According to r2SCAN, substitutional magnesium on the scandium site (Mg<sub>Sc</sub>) (next to 12 Al, 3 La and 1 Sc) in LaSc<sub>3</sub>Al<sub>8</sub> in Cm, #8 (substituted fraction x = 1/9) has a density of states within about 0.4 eV of the Fermi level of 0.524 states/eV per atom.

At the r2SCAN+D3(BJ)-ATM level, Sc2V2GeSi in P4mm shows a density of states within about 0.4 eV of the Fermi level of 0.616 states/eV per atom, a spin polarisation near the Fermi level of 11.78 % and a largest spin moment on one atom of 0.262 μB.

At the SOGGA level, yttrium dicarbide (YC<sub>2</sub>) in C2/m, #12 shows a density of states within about 0.4 eV of the Fermi level of 0.139 states/eV per atom.

According to HSE06, WNbSi<sub>2</sub>P<sub>2</sub> in P4mm, #99 has a density of states within about 0.4 eV of the Fermi level of 0.226 states/eV per atom.

According to r2SCAN, substitutional indium on the aluminum site (In<sub>Al</sub>) in TiCuAl in Imma, #74 (substituted fraction x = 1/12) has a density of states within about 0.4 eV of the Fermi level of 0.509 states/eV per atom, a spin polarisation near the Fermi level of -0.26 %, a net spin moment of the cell of 15.86 μB and a largest spin moment on one atom of 1.089 μB.

At the MS1 level, substitutional gold on the platinum site (Au<sub>Pt</sub>) in LuPtAs in P6<sub>3</sub>/mmc, #194 (substituted fraction x = 1/12) shows a density of states within about 0.4 eV of the Fermi level of 0.254 states/eV per atom.

According to MGGAC, a neutral hydrogen interstitial (H<sub>i</sub>) in TiIrAl<sub>3</sub> in Pm-3m, #221 (cell size N<sub>atoms</sub> = 30) has a density of states within about 0.4 eV of the Fermi level of 0.564 states/eV per atom, a spin polarisation near the Fermi level of 61.66 %, a net spin moment of the cell of 7.013 μB and a largest spin moment on one atom of 0.910 μB.

At the r2SCAN level, substitutional tantalum on the scandium site (Ta<sub>Sc</sub>) in Sc<sub>2</sub>BiSe in R-3m, #166 (substituted fraction x = 1/14) shows a density of states within about 0.4 eV of the Fermi level of 0.426 states/eV per atom.

According to rev-vdW-DF2, Ag substituting for Sb (site 3 of 3) in hexagonal Sb2Te in P-3m1 (4.17% Ag) has a density of states within about 0.4 eV of the Fermi level of 0.284 states/eV per atom.

According to PBEsol, a neutral vacancy on the tantalum sublattice (V<sub>Ta</sub>) in TaWCN in P-6m2, #187 (cell size N<sub>atoms</sub> = 32) has a density of states within about 0.4 eV of the Fermi level of 0.244 states/eV per atom.

At the BEEF-vdW level, substitutional barium on the lanthanum site (Ba<sub>La</sub>) in LaTi<sub>2</sub>Rh<sub>2</sub> in I4/mmm, #139 (substituted fraction x = 1/5) shows a density of states within about 0.4 eV of the Fermi level of 0.950 states/eV per atom.

At the AM05 level, a neutral gold antisite on the magnesium site (Au<sub>Mg</sub>) in Ca<sub>3</sub>Mg<sub>2</sub>Au<sub>3</sub> in P6<sub>3</sub>/mcm, #193 (cell size N<sub>atoms</sub> = 32) shows a density of states within about 0.4 eV of the Fermi level of 0.525 states/eV per atom.

According to r2SCAN, substitutional silicon on the carbon site (Si<sub>C</sub>) (site 2 of 2) in TiMoC<sub>2</sub> in R3m, #160 (Si doping level: 12.5%) has a density of states within about 0.4 eV of the Fermi level of 0.161 states/eV per atom.

According to PBEsol, P substituting for O (4-fold site) in Cu2WO5 in C2/m (1 in 20) has a density of states within about 0.4 eV of the Fermi level of 0.242 states/eV per atom, a spin polarisation near the Fermi level of -13.37 %, a net spin moment of the cell of 2.976 μB and a largest spin moment on one atom of 0.525 μB.

At the HSE06 level, a neutral B-on-Ni antisite in NiB in C2/c (32-atom cell) shows a density of states within about 0.4 eV of the Fermi level of 0.232 states/eV per atom.

At the PBEsol+U level, Np4SO3 in Pm-3m (remark: doubtful) shows a density of states within about 0.4 eV of the Fermi level of 0.527 states/eV per atom and a spin polarisation near the Fermi level of 30.55 %.